compound; symmetry; functional; result
Zn₃Hg₃Cs₄Si₂Se₁₂; C2/c; HSE06; calculated lowest direct bandgap 2.24 eV
Nb₂CdTl₄O₈; C2/m; HSE06; "calculated lowest direct bandgap 3.19 eV; calculated band gap including spin-orbit coupling 3.13 eV; theoretical density 6.24 g/cm³; decomposition energy ΔE_d (compound minus competing phases) 24 meV/atom"
chalcopyrite BeGeAs₂; -; HSE06; "calculated lowest direct bandgap 1.69 eV; theoretical density 4.87 g/cm³; decomposition energy ΔE_d (compound minus competing phases) -63 meV/atom"
Fe₂Cu₂Y₄Sr₂O₁₃; C2/c; r2SCAN+U; "calculated lowest direct bandgap 1.24 eV; calculated band gap including spin-orbit coupling 1.06 eV"
La₂BaO₂F₄; I4/mmm; HSE06; calculated lowest direct bandgap 6.15 eV
SnHg₂Se₄; P2₁2₁2₁; HSE06; calculated lowest direct bandgap 0.87 eV
diaspore (AlO₂H); -; HSE06; calculated lowest direct bandgap 7.63 eV
Nb₂Bi₄SrO₁₁Te; Pmc2₁; HSE06; calculated lowest direct bandgap 2.01 eV